{"formula": "monoclinic Al2 Ga3 In1 N6", "sg": "Pm, No. 6", "xc": "PET-MAD-S 1.6 (machine-learned potential)", "average volume per atom [Å³/atom]": 11.7}
{"formula": "cubic Li3 Se3 Tl1", "sg": "Pm-3m, No. 221", "xc": "PBEsol", "volumetric mass density [g cm⁻³]": 4.587, "⟨d_NN⟩ [Å]": 2.755, "unit-cell parameter a [Å]": 5.510, "average nearest-neighbor distance around Se (CN = 6) [Å]": 2.755}
{"formula": "Ti2PdZn", "sg": "P4/mmm", "case": "neutral Zn-on-Ti antisite, under +2% of biaxial strain in the (001) plane, 32-atom cell, from the pure elements", "xc": "PBEsol", "formation energy [eV]": 0.08}
{"formula": "monoclinic HZO (HfZrO4)", "sg": "Pc, No. 7", "xc": "HSE06@PBE", "computed minimum direct band gap [eV]": 6.267}
{"formula": "InTaS2Se2", "sg": "Pm", "case": "sheet, 1 layer", "xc": "PBE+D3(BJ)", "remark": "doubtful", "VBM depth below vacuum [eV]": 5.58}
{"formula": "orthorhombic Ag1 Se1 Tl1", "sg": "Pnma, No. 62", "xc": "LDA", "computed electronic band gap [eV]": 0.47}
{"formula": "orthorhombic Cu2 La1 Pt3", "sg": "Cmmm, No. 65", "xc": "PET-OMat-S (machine-learned potential)", "average volume per atom [Å³/atom]": 17.7}
{"formula": "rhombohedral Hf1 N4 Ti2 Zr1", "sg": "R-3m, No. 166", "case": "(11-20)-oriented surface, 4.7-Å-thick slab", "xc": "PBE", "density of electronic states g(E) within roughly 0.2 eV on either side of the Fermi level [states/eV per atom]": 0.599}
{"formula": "orthorhombic Cr1 Mn2 O6", "sg": "Cmce, No. 64", "case": "2D sheet, 2-layer-thick film", "xc": "PBE+D3(BJ)", "VBM depth below vacuum [eV]": 7.24}
{"formula": "alpha-lithium aluminate", "sg": "R-3m, No. 166", "case": "(11-20)-oriented surface, 5.7-Å-thick slab", "xc": "revPBE", "computed minimum direct band gap [eV]": 3.631}
{"formula": "CsPbBr3", "sg": "I4/mcm", "case": "(100) surface, 8.1 Å film", "xc": "PBE+D3", "computed minimum direct band gap [eV]": 2.609}
{"formula": "rock-salt CaSe", "sg": "Fm-3m", "case": "(110) surface, 8.4 Å film", "xc": "revTPSS", "VBM depth below vacuum [eV]": 4.48}
{"formula": "monoclinic As3 Ga5 P2", "sg": "Cm, No. 8", "xc": "GLLB-SC", "directionally averaged hole effective mass (harmonic mean) [m_e]": 0.171}
{"formula": "tetragonal Al1 Ga1 La2 O6", "sg": "I4/m, No. 87", "case": "(1 0 0)-oriented surface, 10.8-Å-thick slab", "xc": "PBEsol", "⟨d_NN⟩ [Å]": 1.984, "slab thickness between the outermost nuclei [Å]": 10.12, "closest atom–atom distance [Å]": 1.811}
{"formula": "orthorhombic tantalum pentoxide (Ta2O5)", "sg": "Cmmm, No. 65", "case": "(1 1 0)-oriented surface, 3.7-Å-thick slab", "xc": "RPBE", "VBM depth below vacuum [eV]": 6.53}
{"formula": "rhombohedral Al3 As3 B2 P2", "sg": "R3m, No. 160", "case": "(11-20)-oriented surface, 3.7-Å-thick slab", "xc": "PBE", "VBM depth below vacuum [eV]": 5.53}